formula & symmetry & system & method & remark & result \\
\hline
Au$_{2}$ZnGeTe$_{2}$Se$_{2}$ & P1 & - & PET-MAD-S 1.6 (machine-learned potential) & - & lowest Γ-point phonon frequency excluding acoustic modes (imaginary reported as negative) 33.75 cm⁻¹ \\
Cs$_{2}$WO$_{4}$ & I$\bar{4}$2m & - & HSE12 & doubtful & harmonic average of the effective mass of holes over crystal directions 6.723 m0 \\
Sr$_{2}$CuZnO$_{4}$ & P4/mmm & - & SevenNet-l3i5 (machine-learned potential) & - & lowest Γ-point phonon frequency excluding acoustic modes (imaginary reported as negative) 44.68 cm⁻¹ \\
TiAl$_{3}$ & Pmmm & - & MS2 & doubtful & mean Fermi speed 4.092 10⁵ m/s \\
BiCuO$_{4}$ & Cmmm & - & r²SCAN & without LO-TO splitting & highest phonon wavenumber at q = 0 (without LO–TO splitting) 608 cm⁻¹ \\
Rh$_{3}$PtAl$_{4}$ & Pmmm & pressure: 6 GPa & r²SCAN & without LO-TO splitting & highest phonon wavenumber at q = 0 (without LO–TO splitting) 353 cm⁻¹ \\
Li$_{6}$PO$_{5}$I & F$\bar{4}$3m & - & r²SCAN & without LO-TO splitting & highest phonon wavenumber at q = 0 (without LO–TO splitting) 1018 cm⁻¹ \\
SrZrAu$_{2}$ & P4/mmm & with the lattice vectors of SrZrPd$_{2}$ & r²SCAN & - & lowest Γ-point phonon frequency excluding acoustic modes (imaginary reported as negative) 70.91 cm⁻¹ \\
InGa2P2Sb & Cm & - & r²SCAN & - & formation enthalpy -0.35 eV/atom \\
NaAg$_{3}$ZrS$_{4}$ & P$\bar{4}$3m & - & r²SCAN & without LO-TO splitting & highest phonon wavenumber at q = 0 (without LO–TO splitting) 364 cm⁻¹ \\
NaCdSb & P6$_{3}$/mmc & - & LC-ωPBE & - & calculated lowest direct bandgap 5.031 eV \\
Hf2Ge & I4/mcm & -3% biaxial strain in the (001) plane, other dimensions held & PET-OMat-S (machine-learned potential) & - & lowest Γ-point phonon frequency excluding acoustic modes (imaginary reported as negative) 95.11 cm⁻¹ \\
BaZnAl3 & I-4m2 & - & r²SCAN-L & - & average DOS within approximately ±0.2 eV of the Fermi level 0.361 states/eV per atom \\
WP2 & C2/m & -1.5% biaxial strain in the (100) plane & r²SCAN & - & largest P–ligand distance in the first coordination shell 2.740 Å; out-of-plane strain ε$_{⊥}$ for the (100) orientation 0.893 % \\
Al$_{3}$GaN$_{2}$AsP & Cm & - & r²SCAN+SOC & doubtful: it includes the strain energy of another functional's geometry & mixing energy relative to Al$_{3}$GaN$_{2}$As$_{2}$ and Al$_{3}$GaN$_{2}$P$_{2}$ in the Cmm2 structure 4.163 meV per atom \\
K$_{2}$NaAuF$_{6}$ & Fm$\bar{3}$m & - & MS1 & - & cell volume per atom 16.1 Å³ per atom \\
CsLi$_{2}$Sb & Amm2 & - & GGA-PBEsol & - & formation enthalpy -0.56 eV/atom \\
beta-Co$_{2}$As$_{2}$O$_{7}$ & - & - & HSE06 & doubtful: two programs disagree under PBEsol & minimum distance from O to its nearest neighbors 1.672 Å; largest O–ligand distance in the first coordination shell 1.705 Å \\
SbGaSO$_{6}$ & P312 & - & mTASK & - & average electron effective mass 0.59 m0 \\
MgZnO$_{2}$ & I4$_{1}$/amd & - & GGA-PBEsol & - & lowest Γ-point phonon frequency excluding acoustic modes (imaginary reported as negative) 158.2 cm⁻¹; mean κ$_{lat}$ (T = 300 K) 14.92 W/mK; κ$_{L}$ (⊥ c, 300 K) 15.39 W/mK; lattice contribution to the c-axis thermal conductivity at 300 K 13.99 W/mK; directionally averaged lattice thermal conductivity at 300 K without isotope scattering 15.11 W/mK \\
ZnMg$_{3}$S$_{3}$Se & R3m & - & LDA & - & cell volume per atom 22.3 Å³ per atom \\
ScGaO$_{3}$ & Pcca & - & GGA-PBEsol & - & cell volume per atom 11.5 Å³ per atom \\
Si$_{3}$Ge$_{7}$ & R3m & -2% biaxial strain parallel to (0001) & r²SCAN & - & lowest Γ-point phonon frequency excluding acoustic modes (imaginary reported as negative) 51.90 cm⁻¹ \\
Al4CO4 & I-4 & - & evGW0@r²SCAN & - & calculated E$_{gap}$ 5.66 eV \\